Q: What does SCAN+rVV10 give for Pt₂Au (I4/mmm)?
A: The electronic DOS in a window of about ±0.2 eV centered on the Fermi energy is 1.140 states/eV per atom and the average band velocity magnitude at EF is 4.008 10⁵ m/s.

Q: What does r²SCAN+rVV10 give for C40 vanadium disilicide?
A: The electronic DOS in a window of about ±0.2 eV centered on the Fermi energy is 0.545 states/eV per atom.

Task: estimate the MS1 result for ZnScSe₂ (P4/mmm).
Answer: electronic DOS in a window of about ±0.2 eV centered on the Fermi energy 0.402 states/eV per atom and average band velocity magnitude at EF 6.535 10⁵ m/s

Task: estimate the HSE06 result for Ti₅In (P4/mmm).
Answer: electronic DOS in a window of about ±0.2 eV centered on the Fermi energy 0.723 states/eV per atom

Task: estimate the r2SCAN result for InAl2P2Bi (P3m1) (remark: doubtful).
Answer: electronic DOS in a window of about ±0.2 eV centered on the Fermi energy 0.342 states/eV per atom

Q: What does PBEsol give for La₂PtSe (R3̄m)?
A: The electronic DOS in a window of about ±0.2 eV centered on the Fermi energy is 0.650 states/eV per atom, the modulus of rigidity (Hill average) is 26.87 GPa, the E_VRH is 71.62 GPa, the elastic stiffness constant C11 is 106.1 GPa, the elastic stiffness constant C12 is 45.57 GPa and the elastic stiffness constant C13 is 55.13 GPa.

Q: What does PBEsol give for L10 NbIr (-1% strain applied along the [100] axis)?
A: The electronic DOS in a window of about ±0.2 eV centered on the Fermi energy is 0.819 states/eV per atom, the average band velocity magnitude at EF is 6.209 10⁵ m/s, the strain energy is 2.166 meV per atom and the σ (uniaxial, tension positive) is -3.974 GPa.

Task: estimate the HSE06 result for Ir₂PdZn₃ (Cmmm).
Answer: electronic DOS in a window of about ±0.2 eV centered on the Fermi energy 0.265 states/eV per atom

Task: estimate the WC result for Mg₂Cd (C2/c).
Answer: electronic DOS in a window of about ±0.2 eV centered on the Fermi energy 0.317 states/eV per atom

Q: What does r2SCAN give for VRuRhPt (Pmmm)?
A: The electronic DOS in a window of about ±0.2 eV centered on the Fermi energy is 0.543 states/eV per atom and the average band velocity magnitude at EF is 4.966 10⁵ m/s.

Task: estimate the r2SCAN result for La₃AuGa₂ (P4/mmm) ((001) biaxial strain, ε = -1.5%).
Answer: electronic DOS in a window of about ±0.2 eV centered on the Fermi energy 0.800 states/eV per atom, strain energy 1.762 meV per atom and ⟨σ∥⟩ (tension positive) -0.805 GPa

Task: estimate the PBEsol result for Ag2Cu (I4/mmm).
Answer: electronic DOS in a window of about ±0.2 eV centered on the Fermi energy 0.278 states/eV per atom, average band velocity magnitude at EF 10.58 10⁵ m/s, ħω_p (directional average) 8.651 eV, basal-plane Drude plasma energy ħω_p 8.603 eV, Drude ħω_p (c-axis component) 8.746 eV and ⟨ρλ⟩ (orientational average) 8.276 10⁻¹⁶ Ω m²

Task: estimate the PBEsol result for Mg₅TiAl₂ (C222).
Answer: electronic DOS in a window of about ±0.2 eV centered on the Fermi energy 0.712 states/eV per atom, spin polarisation near the Fermi level 14.32 % and largest local magnetic moment (spin contribution) 0.719 Bohr magnetons

Task: estimate the r2SCAN result for Pb₂HgSeTe₂ (Imm2).
Answer: electronic DOS in a window of about ±0.2 eV centered on the Fermi energy 0.295 states/eV per atom

Task: estimate the PBEsol result for trigonal BaSi2 (P-3m1) (-0.75% biaxial strain in the (11-20) plane).
Answer: electronic DOS in a window of about ±0.2 eV centered on the Fermi energy 0.383 states/eV per atom, average band velocity magnitude at EF 5.764 10⁵ m/s, ħω_p (directional average) 4.159 eV, strain energy 0.974 meV per atom and ⟨σ∥⟩ (tension positive) -0.874 GPa

Q: What does r²SCAN+SOC give for LaTiPd₂ (P4/mmm)?
A: The electronic DOS in a window of about ±0.2 eV centered on the Fermi energy is 0.777 states/eV per atom and the average band velocity magnitude at EF is 4.180 10⁵ m/s.

Q: What does vdW-DF-cx give for In₂Te (Cmcm) ((100) biaxial strain, ε = +1%)?
A: The electronic DOS in a window of about ±0.2 eV centered on the Fermi energy is 0.413 states/eV per atom, the strain energy is 1.074 meV per atom and the ⟨σ∥⟩ (tension positive) is 0.518 GPa.

Q: What does TPSS give for CaYZn₄ (F4̄3m)?
A: The electronic DOS in a window of about ±0.2 eV centered on the Fermi energy is 0.445 states/eV per atom.

Q: What does LDA give for LuNi4Sn (Cmmm)?
A: The electronic DOS in a window of about ±0.2 eV centered on the Fermi energy is 0.740 states/eV per atom.

Task: estimate the rVV10 result for TiMoS3Se (P3m1) (+2.25% uniaxial strain along [11-20], other dimensions held).
Answer: electronic DOS in a window of about ±0.2 eV centered on the Fermi energy 0.452 states/eV per atom, strain energy 4.856 meV per atom and σ (uniaxial, tension positive) 3.389 GPa

Task: estimate the LDA result for IrIn2 (Fm-3m).
Answer: electronic DOS in a window of about ±0.2 eV centered on the Fermi energy 0.491 states/eV per atom and average band velocity magnitude at EF 8.215 10⁵ m/s

Q: What does optB88-vdW+U+SOC give for Y₂SbSe (R3̄m)?
A: The electronic DOS in a window of about ±0.2 eV centered on the Fermi energy is 0.392 states/eV per atom.

Q: What does WC give for ordered PtGe₀.₅Si₀.₅ (Fm3̄m) (same cell size and shape as Ru₂GeSi)?
A: The electronic DOS in a window of about ±0.2 eV centered on the Fermi energy is 0.308 states/eV per atom and the average band velocity magnitude at EF is 10.05 10⁵ m/s.

Task: estimate the rVV10 result for TiTaSnSe₆ (P3m1) (same cell size and shape as HfTaSnSe₆).
Answer: electronic DOS in a window of about ±0.2 eV centered on the Fermi energy 0.411 states/eV per atom

Task: estimate the HSE06 result for Ga₃AlN₃P (P3m1).
Answer: electronic DOS in a window of about ±0.2 eV centered on the Fermi energy 0.038 states/eV per atom, modulus of rigidity (Hill average) 80.34 GPa, E_VRH 204.7 GPa, elastic stiffness constant C11 255.5 GPa, elastic stiffness constant C12 99.50 GPa and elastic stiffness constant C13 81.39 GPa

Task: estimate the AM05 result for IrPdO₂ (R3̄m).
Answer: electronic DOS in a window of about ±0.2 eV centered on the Fermi energy 0.289 states/eV per atom and average band velocity magnitude at EF 3.194 10⁵ m/s

Task: estimate the PBEsol result for Hf₂As₂Se (P3̄m1).
Answer: electronic DOS in a window of about ±0.2 eV centered on the Fermi energy 0.228 states/eV per atom

Task: estimate the SCAN result for WSeTe (C2/m) ((100) biaxial strain, ε = -2%).
Answer: electronic DOS in a window of about ±0.2 eV centered on the Fermi energy 0.244 states/eV per atom

Q: What does r2SCAN give for MnCoPtNi (Pmmm)?
A: The electronic DOS in a window of about ±0.2 eV centered on the Fermi energy is 0.514 states/eV per atom, the average band velocity magnitude at EF is 5.210 10⁵ m/s, the spin polarisation near the Fermi level is -31.83 % and the largest local magnetic moment (spin contribution) is 3.846 Bohr magnetons.

Task: estimate the r2SCAN result for Al₄N₃As (Cm).
Answer: electronic DOS in a window of about ±0.2 eV centered on the Fermi energy 0.026 states/eV per atom

Q: What does rev-vdW-DF2 give for CsCl-type VRu ((110) biaxial strain, ε = -1.5%)?
A: The electronic DOS in a window of about ±0.2 eV centered on the Fermi energy is 1.630 states/eV per atom, the average band velocity magnitude at EF is 2.990 10⁵ m/s, the strain energy is 7.292 meV per atom and the ⟨σ∥⟩ (tension positive) is -5.773 GPa.

Task: estimate the LDA result for Au₃Pd (Pmm2).
Answer: electronic DOS in a window of about ±0.2 eV centered on the Fermi energy 0.350 states/eV per atom and average band velocity magnitude at EF 8.530 10⁵ m/s